compound & system & theory & remark & magnitude of the electrostatic potential step across it [V] & separation of the two outermost atomic planes [Å] \\
\hline
SnS-type monolayer SnSiS$_2$ with Si and S in the upper half and Sn and S in the lower half & second-lowest form kept from a search in a 2×2 cell, on the polar form's lattice, space group P1 & r2SCAN+rVV10 & not checked against measurements; only roughly relaxed, and may have returned to the polar or another known form & 0.83 & 3.23 \\